Simulation summary

According to DFT-LDA, MgCoMn3O8 (space group P63mc, no. 186) (remark: not the ground state; doubtful: it includes the strain energy of another functional's geometry) has a Mg2Mn3O8–Co2Mn3O8 mixing energy (P63mc endmembers as reference) of 48.93 meV/atom.

At the HSE06 hybrid DFT level, Mg3CoMn6O16 (space group P3m1, no. 156) (remark: not the ground state; doubtful: it includes the strain energy of another functional's geometry) shows a Mg2Mn3O8–Co2Mn3O8 mixing energy (P63mc endmembers as reference) of -34.08 meV/atom.